DFT results

Crystal, Case, Method, Remark, Result
"H loss from cyclo[CH(O)CH2CH2CHCHCH2CH2CH]* to the surface, giving cyclo[CCH2CH2CH(O)CHCH2CH2CH]* + H*, on Rh(111)", -, optB88-vdW//rev-vdW-DF2, the same calculation in rev-vdW-DF2 missed its lab check, activation energy (Ea) relative to the adsorbed reactant state 0.46 eV
L12 Al3Sc, Ag dopant on a Sc site (AgSc), DFT-r2SCAN, not checked against measurements, isotropic elastic dipole (positive for lattice expansion) 0.2 eV
N on O's site in amorphous In-Ga-Zn oxide (In:Ga:Zn = 2:3:1), "at an O site originally bonded to Ga at 1.83 Å, In at 2.01 Å, In at 2.33 Å, Fermi level at the conduction band minimum, against ½N2 and ½O2", HISS, "a learned potential made the glass; not checked against measurements, and a related check on crystals missed; one site in one model", energy required to form the defect in charge state +1 6.48 eV; energy required to form the defect in charge state -1 3.41 eV
amorphous InGaZnO4 of low density (5.24 g/cm³), "O atom (bonded to 1 In and 2 Ga; 3.47 Å from the defect) at an O vacancy holding one H (charge -1; as H on metal; the missing O was bonded to 2 In and 1 Zn; nearest metals In at 1.6 Å, In at 1.8 Å, Zn at 2.2 Å, Zn at 2.6 Å and In at 3.4 Å)", HSE06 on r2SCAN geometries, "such values missed their lab check; a learned potential made the glass; metals trap two of the electrons, and in HSE06 such forms are almost never as stable as charge +1", ¹⁷O QCC (C_Q) 4.74 MHz